Relaxed structures from a DFT study of the reaction NH2* → NH* + H* (ligand's decomposition on a metal; following NH3 → NH2* + H) on bare Ta(110)

They can include metastable forms and reference structures, such as a clean host or a free molecule. Learned potentials proposed many of the starting structures, and made any amorphous part.

A slab (H2NTa64), relaxed in r2SCAN+rVV10 with the first 32 atoms held:
67
Lattice="11.4097 0 0 -3.8032 10.7572 0 0 0 22.5" pbc="T T F"
Ta 0.951 1.345 6
Ta 3.803 1.345 6
Ta 6.656 1.345 6
Ta 9.508 1.345 6
Ta 0 4.034 6
Ta 2.852 4.034 6
Ta 5.705 4.034 6
Ta 8.557 4.034 6
Ta -0.951 6.723 6
Ta 1.902 6.723 6
Ta 4.754 6.723 6
Ta 7.606 6.723 6
Ta -1.902 9.412 6
Ta 0.951 9.412 6
Ta 3.803 9.412 6
Ta 6.656 9.412 6
Ta 0 0 8.329
Ta 2.852 0 8.329
Ta 5.705 0 8.329
Ta 8.557 0 8.329
Ta -0.951 2.689 8.329
Ta 1.902 2.689 8.329
Ta 4.754 2.689 8.329
Ta 7.606 2.689 8.329
Ta -1.902 5.379 8.329
Ta 0.951 5.379 8.329
Ta 3.803 5.379 8.329
Ta 6.656 5.379 8.329
Ta -2.852 8.068 8.329
Ta 0 8.068 8.329
Ta 2.852 8.068 8.329
Ta 5.705 8.068 8.329
Ta 6.661 1.339 10.639
Ta 9.511 1.343 10.649
Ta 0.946 1.35 10.648
Ta -0.001 4.037 10.639
Ta 2.851 4.032 10.647
Ta 5.711 4.03 10.649
Ta 8.565 4.031 10.64
Ta -0.962 6.732 10.65
Ta 4.754 6.727 10.647
Ta -1.914 9.422 10.647
Ta 0.939 9.424 10.647
Ta 3.798 9.413 10.641
Ta 6.648 9.414 10.649
Ta 3.798 1.348 10.65
Ta 1.896 6.725 10.686
Ta 7.604 6.727 10.652
Ta 3.863 5.34 12.836
Ta 2.825 0.006 12.895
Ta 5.694 0.02 12.874
Ta 11.391 0.009 12.89
Ta -0.93 2.701 12.88
Ta 1.904 2.707 12.891
Ta 4.769 2.675 12.889
Ta 7.614 2.68 12.878
Ta 6.673 5.37 12.889
Ta 9.492 5.384 12.87
Ta -2.861 8.092 12.894
Ta -0.054 8.122 12.879
Ta 5.677 8.059 12.894
Ta 4.75 10.735 12.879
Ta 0.916 5.376 12.971
Ta 2.821 8.104 12.955
N 1.506 6.96 14.421
H 2.251 6.67 15.062
H 0.799 7.319 15.076

A slab (H2NTa64), relaxed in r2SCAN+rVV10 with the first 32 atoms held:
67
Lattice="11.4097 0 0 -3.8032 10.7572 0 0 0 22.5" pbc="T T F"
Ta 0.951 1.345 6
Ta 3.803 1.345 6
Ta 6.656 1.345 6
Ta 9.508 1.345 6
Ta 0 4.034 6
Ta 2.852 4.034 6
Ta 5.705 4.034 6
Ta 8.557 4.034 6
Ta -0.951 6.723 6
Ta 1.902 6.723 6
Ta 4.754 6.723 6
Ta 7.606 6.723 6
Ta -1.902 9.412 6
Ta 0.951 9.412 6
Ta 3.803 9.412 6
Ta 6.656 9.412 6
Ta 0 0 8.329
Ta 2.852 0 8.329
Ta 5.705 0 8.329
Ta 8.557 0 8.329
Ta -0.951 2.689 8.329
Ta 1.902 2.689 8.329
Ta 4.754 2.689 8.329
Ta 7.606 2.689 8.329
Ta -1.902 5.379 8.329
Ta 0.951 5.379 8.329
Ta 3.803 5.379 8.329
Ta 6.656 5.379 8.329
Ta -2.852 8.068 8.329
Ta 0 8.068 8.329
Ta 2.852 8.068 8.329
Ta 5.705 8.068 8.329
Ta 0.949 1.334 10.642
Ta 3.804 1.339 10.648
Ta 9.505 1.34 10.648
Ta 6.653 1.35 10.637
Ta 0.002 4.027 10.636
Ta 2.852 4.039 10.647
Ta 5.708 4.044 10.642
Ta 8.561 4.039 10.649
Ta -0.958 6.72 10.632
Ta 4.756 6.733 10.649
Ta 7.603 6.723 10.644
Ta -1.902 9.401 10.648
Ta 3.812 9.415 10.633
Ta 6.66 9.411 10.644
Ta 1.905 6.731 10.686
Ta 0.949 9.403 10.688
Ta 11.378 0.023 12.889
Ta 5.666 0.097 12.857
Ta 1.89 2.68 12.881
Ta 4.764 2.694 12.882
Ta 7.608 2.683 12.883
Ta 10.456 2.692 12.884
Ta 0.989 5.281 12.854
Ta -1.9 5.422 12.877
Ta 3.844 5.391 12.871
Ta 6.688 5.353 12.89
Ta 5.741 8.053 12.904
Ta 8.526 8.082 12.904
Ta -0.992 10.745 12.871
Ta 4.756 10.712 12.878
Ta -0.064 8.023 12.98
Ta 2.92 8.109 12.978
N 1.428 8.096 14.585
H 1.56 7.301 15.208
H 1.292 8.903 15.192

A slab (H2NTa64), relaxed in r2SCAN+rVV10 with the first 32 atoms held:
67
Lattice="11.4097 0 0 -3.8032 10.7572 0 0 0 22.5" pbc="T T F"
Ta 0.951 1.345 6
Ta 3.803 1.345 6
Ta 6.656 1.345 6
Ta 9.508 1.345 6
Ta 0 4.034 6
Ta 2.852 4.034 6
Ta 5.705 4.034 6
Ta 8.557 4.034 6
Ta -0.951 6.723 6
Ta 1.902 6.723 6
Ta 4.754 6.723 6
Ta 7.606 6.723 6
Ta -1.902 9.412 6
Ta 0.951 9.412 6
Ta 3.803 9.412 6
Ta 6.656 9.412 6
Ta 0 0 8.329
Ta 2.852 0 8.329
Ta 5.705 0 8.329
Ta 8.557 0 8.329
Ta -0.951 2.689 8.329
Ta 1.902 2.689 8.329
Ta 4.754 2.689 8.329
Ta 7.606 2.689 8.329
Ta -1.902 5.379 8.329
Ta 0.951 5.379 8.329
Ta 3.803 5.379 8.329
Ta 6.656 5.379 8.329
Ta -2.852 8.068 8.329
Ta 0 8.068 8.329
Ta 2.852 8.068 8.329
Ta 5.705 8.068 8.329
Ta 0.943 1.347 10.647
Ta 9.504 1.345 10.641
Ta 3.79 1.353 10.646
Ta 6.644 1.352 10.649
Ta 0.002 4.031 10.649
Ta 2.848 4.041 10.648
Ta 8.564 4.027 10.64
Ta -0.942 6.72 10.639
Ta 1.9 6.728 10.641
Ta 4.752 6.721 10.646
Ta 7.613 6.718 10.649
Ta 0.939 9.42 10.649
Ta 6.658 9.415 10.646
Ta 5.702 4.035 10.651
Ta -1.904 9.415 10.651
Ta 3.8 9.416 10.686
Ta 5.766 8.024 12.832
Ta 2.841 0.023 12.896
Ta 5.636 0.043 12.876
Ta 1.887 2.701 12.887
Ta 4.729 2.691 12.895
Ta 7.598 2.703 12.871
Ta 10.455 2.667 12.881
Ta -1.892 5.373 12.877
Ta 0.97 5.388 12.88
Ta 3.803 5.403 12.892
Ta 6.67 5.364 12.89
Ta -2.834 8.059 12.891
Ta -0.018 8.07 12.873
Ta 7.588 10.749 12.891
Ta 8.542 0.031 12.969
Ta 2.816 8.08 12.964
N 3.461 9.667 14.425
H 4.056 9.175 15.096
H 2.818 10.169 15.053

A slab (H2NTa64), relaxed in r2SCAN+rVV10 with the first 32 atoms held:
67
Lattice="11.4097 0 0 -3.8032 10.7572 0 0 0 22.5" pbc="T T F"
Ta 0.951 1.345 6
Ta 3.803 1.345 6
Ta 6.656 1.345 6
Ta 9.508 1.345 6
Ta 0 4.034 6
Ta 2.852 4.034 6
Ta 5.705 4.034 6
Ta 8.557 4.034 6
Ta -0.951 6.723 6
Ta 1.902 6.723 6
Ta 4.754 6.723 6
Ta 7.606 6.723 6
Ta -1.902 9.412 6
Ta 0.951 9.412 6
Ta 3.803 9.412 6
Ta 6.656 9.412 6
Ta 0 0 8.329
Ta 2.852 0 8.329
Ta 5.705 0 8.329
Ta 8.557 0 8.329
Ta -0.951 2.689 8.329
Ta 1.902 2.689 8.329
Ta 4.754 2.689 8.329
Ta 7.606 2.689 8.329
Ta -1.902 5.379 8.329
Ta 0.951 5.379 8.329
Ta 3.803 5.379 8.329
Ta 6.656 5.379 8.329
Ta -2.852 8.068 8.329
Ta 0 8.068 8.329
Ta 2.852 8.068 8.329
Ta 5.705 8.068 8.329
Ta 9.519 1.36 10.617
Ta -0.004 4.037 10.648
Ta 8.549 4.038 10.638
Ta -0.958 6.729 10.638
Ta 1.89 6.708 10.617
Ta 3.81 9.407 10.633
Ta 0.954 1.341 10.653
Ta 3.803 1.345 10.662
Ta 6.656 1.337 10.66
Ta 2.857 4.033 10.652
Ta 5.705 4.034 10.657
Ta 4.76 6.724 10.652
Ta 7.607 6.723 10.654
Ta -1.901 9.413 10.657
Ta 0.958 9.415 10.66
Ta 6.657 9.407 10.653
Ta 2.874 0.033 12.931
Ta 8.61 0.047 12.913
Ta 1.855 2.723 12.874
Ta 4.73 2.658 12.931
Ta 7.591 2.706 12.874
Ta 10.434 2.687 12.883
Ta 0.945 5.404 12.883
Ta 3.839 5.363 12.877
Ta 6.667 5.38 12.903
Ta 9.5 5.384 12.878
Ta 2.826 8.003 12.913
Ta -0.021 8.077 12.874
Ta 5.693 8.076 12.916
Ta 8.559 8.057 12.903
Ta -3.776 10.729 12.877
Ta 1.958 10.718 12.934
H 4.365 0.947 13.98
N 3.821 9.4 14.081
H 3.833 9.392 15.102

A slab (H2NTa64), relaxed in r2SCAN+rVV10 with the first 32 atoms held:
67
Lattice="11.4097 0 0 -3.8032 10.7572 0 0 0 22.5" pbc="T T F"
Ta 0.951 1.345 6
Ta 3.803 1.345 6
Ta 6.656 1.345 6
Ta 9.508 1.345 6
Ta 0 4.034 6
Ta 2.852 4.034 6
Ta 5.705 4.034 6
Ta 8.557 4.034 6
Ta -0.951 6.723 6
Ta 1.902 6.723 6
Ta 4.754 6.723 6
Ta 7.606 6.723 6
Ta -1.902 9.412 6
Ta 0.951 9.412 6
Ta 3.803 9.412 6
Ta 6.656 9.412 6
Ta 0 0 8.329
Ta 2.852 0 8.329
Ta 5.705 0 8.329
Ta 8.557 0 8.329
Ta -0.951 2.689 8.329
Ta 1.902 2.689 8.329
Ta 4.754 2.689 8.329
Ta 7.606 2.689 8.329
Ta -1.902 5.379 8.329
Ta 0.951 5.379 8.329
Ta 3.803 5.379 8.329
Ta 6.656 5.379 8.329
Ta -2.852 8.068 8.329
Ta 0 8.068 8.329
Ta 2.852 8.068 8.329
Ta 5.705 8.068 8.329
Ta 0.946 1.348 10.644
Ta 9.498 1.346 10.642
Ta 0.005 4.028 10.642
Ta 5.696 4.045 10.647
Ta 8.555 4.029 10.638
Ta -0.945 6.717 10.64
Ta 1.901 6.728 10.635
Ta 7.609 6.721 10.646
Ta 3.791 1.355 10.662
Ta 6.634 1.36 10.654
Ta 2.847 4.039 10.65
Ta 4.756 6.729 10.65
Ta -1.909 9.417 10.655
Ta 0.936 9.427 10.656
Ta 3.792 9.422 10.651
Ta 6.655 9.409 10.66
Ta 2.784 0.033 12.909
Ta 8.514 0.025 12.93
Ta 5.6 0.077 12.938
Ta 1.864 2.7 12.891
Ta 7.553 2.728 12.873
Ta 10.446 2.682 12.872
Ta 4.695 2.751 12.913
Ta 9.519 5.339 12.877
Ta 0.972 5.388 12.872
Ta 3.834 5.392 12.889
Ta 6.678 5.39 12.89
Ta -2.805 8.019 12.882
Ta -0.015 8.094 12.858
Ta 2.816 8.08 12.929
Ta 5.776 8.051 12.908
Ta 7.59 10.735 12.924
H 6.145 9.791 13.964
N 3.318 9.719 14.1
H 3.316 9.709 15.12

A slab (H2NTa64), relaxed in r2SCAN+rVV10 with the first 32 atoms held:
67
Lattice="11.4097 0 0 -3.8032 10.7572 0 0 0 22.5" pbc="T T F"
Ta 0.951 1.345 6
Ta 3.803 1.345 6
Ta 6.656 1.345 6
Ta 9.508 1.345 6
Ta 0 4.034 6
Ta 2.852 4.034 6
Ta 5.705 4.034 6
Ta 8.557 4.034 6
Ta -0.951 6.723 6
Ta 1.902 6.723 6
Ta 4.754 6.723 6
Ta 7.606 6.723 6
Ta -1.902 9.412 6
Ta 0.951 9.412 6
Ta 3.803 9.412 6
Ta 6.656 9.412 6
Ta 0 0 8.329
Ta 2.852 0 8.329
Ta 5.705 0 8.329
Ta 8.557 0 8.329
Ta -0.951 2.689 8.329
Ta 1.902 2.689 8.329
Ta 4.754 2.689 8.329
Ta 7.606 2.689 8.329
Ta -1.902 5.379 8.329
Ta 0.951 5.379 8.329
Ta 3.803 5.379 8.329
Ta 6.656 5.379 8.329
Ta -2.852 8.068 8.329
Ta 0 8.068 8.329
Ta 2.852 8.068 8.329
Ta 5.705 8.068 8.329
Ta 0.954 1.345 10.647
Ta 9.518 1.359 10.621
Ta -0.004 4.036 10.643
Ta 2.847 4.036 10.648
Ta 8.555 4.035 10.641
Ta -0.954 6.725 10.647
Ta 1.889 6.714 10.619
Ta 7.608 6.717 10.649
Ta 3.805 9.413 10.644
Ta 3.801 1.346 10.651
Ta 6.658 1.338 10.668
Ta 5.701 4.033 10.661
Ta 4.756 6.724 10.657
Ta -1.896 9.411 10.66
Ta 0.956 9.416 10.653
Ta 6.661 9.405 10.657
Ta 2.853 0.025 12.902
Ta 8.627 0.029 12.91
Ta 1.875 2.702 12.891
Ta 4.714 2.685 12.892
Ta 7.572 2.678 12.922
Ta 10.45 2.689 12.875
Ta 0.943 5.388 12.877
Ta 3.815 5.381 12.885
Ta 6.681 5.386 12.899
Ta 9.502 5.363 12.881
Ta 2.817 8.021 12.916
Ta 8.558 8.034 12.901
Ta -0.01 8.103 12.875
Ta 5.691 8.061 12.913
Ta -3.76 10.732 12.879
Ta 1.946 10.741 12.959
H 6.11 1.717 13.983
N 3.775 9.447 14.092
H 3.794 9.435 15.112
